Calculated properties

Formula & Space group & Method & Remark & Result \\
\hline
Ni$_{3}$GeSe$_{2}$S$_{2}$ & #5 & r2SCAN meta-GGA & - & gap slope with pressure -20.4 meV/GPa; computed gap slope with log volume 1.51 eV; computed least direct gap slope with log volume 1.60 eV; log moment slope with log volume 1.47; hydrostatic bulk modulus 74.3 GPa \\
RuLaSr2O6 & P21/c & r2SCAN meta-GGA & - & gap slope with pressure -4.2 meV/GPa; computed gap slope with log volume 0.56 eV; computed least direct gap slope with log volume 0.52 eV; log moment slope with log volume 0.10; hydrostatic bulk modulus 134 GPa \\
LiGa(NH$_{2}$)$_{4}$ & #4 & r²SCAN+rVV10 & - & gap slope with pressure 124 meV/GPa; computed gap slope with log volume -1.98 eV; computed least direct gap slope with log volume -1.98 eV; hydrostatic bulk modulus 15.9 GPa \\
copper zinc fluoride Cu$_{2}$ZnF$_{8}$ & #14 & r2SCAN meta-GGA & - & gap slope with pressure -58.3 meV/GPa; computed gap slope with log volume 2.36 eV; computed least direct gap slope with log volume 2.39 eV; hydrostatic bulk modulus 40.4 GPa \\
Ba(NH3)(BH4)2 & Pnma & r2SCAN meta-GGA & - & gap slope with pressure -72.8 meV/GPa; computed gap slope with log volume 1.19 eV; computed least direct gap slope with log volume 1.11 eV; hydrostatic bulk modulus 16.4 GPa \\
Ba$_{3}$Te$_{4}$O$_{11}$ & #2 & r2SCAN meta-GGA & - & gap slope with pressure -59.6 meV/GPa; computed gap slope with log volume 1.93 eV; computed least direct gap slope with log volume 1.54 eV; hydrostatic bulk modulus 32.4 GPa \\
C$_{8}$H$_{8}$DyNO$_{9}$ & #2 & r²SCAN+rVV10 & 4f levels left out & gap slope with pressure -44.3 meV/GPa; computed gap slope with log volume 1.37 eV; computed least direct gap slope with log volume 1.29 eV; hydrostatic bulk modulus 30.8 GPa \\
LiCl·H2O & Cmcm & r2SCAN meta-GGA & - & gap slope with pressure 132 meV/GPa; computed gap slope with log volume -3.93 eV; computed least direct gap slope with log volume -3.93 eV; hydrostatic bulk modulus 29.8 GPa \\
C5H6AgN3O2 & #43 & r²SCAN+rVV10 & - & gap slope with pressure -124 meV/GPa; computed gap slope with log volume 2.02 eV; computed least direct gap slope with log volume 2.02 eV; hydrostatic bulk modulus 16.3 GPa \\
ZnIrF6 & R-3 & r2SCAN meta-GGA & - & gap slope with pressure -13.6 meV/GPa; computed gap slope with log volume 0.49 eV; computed least direct gap slope with log volume 0.72 eV; log moment slope with log volume 0.04; hydrostatic bulk modulus 36.1 GPa \\
C$_{5}$H$_{14}$AsF$_{3}$O$_{2}$P$_{2}$ & #2 & r²SCAN+rVV10 & - & gap slope with pressure -25.8 meV/GPa; computed gap slope with log volume 0.39 eV; computed least direct gap slope with log volume 0.54 eV; hydrostatic bulk modulus 15.2 GPa \\
strontium vanadium molybdenum oxide Sr$_{2}$VMoO$_{6}$ & #67 & r²SCAN+U & - & gap slope with pressure -10.1 meV/GPa; computed gap slope with log volume 1.83 eV; log moment slope with log volume 0.57; hydrostatic bulk modulus 180 GPa \\
alpha-mercuric chromate & - & r2SCAN meta-GGA & - & gap slope with pressure -147 meV/GPa; computed gap slope with log volume 3.99 eV; computed least direct gap slope with log volume 3.98 eV; hydrostatic bulk modulus 27.2 GPa \\
strontium gold fluoride SrAu$_{2}$F$_{8}$ & #82 & r2SCAN meta-GGA & - & gap slope with pressure 9.0 meV/GPa; computed gap slope with log volume -0.25 eV; computed least direct gap slope with log volume -0.25 eV; hydrostatic bulk modulus 27.2 GPa \\
finnemanite (Pb$_{5}$As$_{3}$O$_{9}$Cl) & - & r2SCAN meta-GGA & - & gap slope with pressure -66.5 meV/GPa; computed gap slope with log volume 2.75 eV; computed least direct gap slope with log volume 1.61 eV; hydrostatic bulk modulus 41.3 GPa \\
barium scandium oxide Ba$_{2}$Sc$_{2}$O$_{5}$ & #55 & r2SCAN meta-GGA & - & gap slope with pressure 19.0 meV/GPa; computed gap slope with log volume -2.06 eV; computed least direct gap slope with log volume -2.04 eV; hydrostatic bulk modulus 108 GPa \\